Calculated properties

[rev-vdW-DF2] Pd3Au3Cu2 (Immm): calculated band gap = 0.00 eV
[DFT (LDA)] Ba2Ru3O10 (C2/m): calculated band gap = 0.00 eV
[hybrid DFT (HSE06)] TlNiO3 (Pnma), (100) facet, film 5.3 angstroms in thickness: calculated band gap = 1.29 eV
[hybrid DFT (HSE06)] Ag7Cu3 (P4mm): calculated band gap = 0.00 eV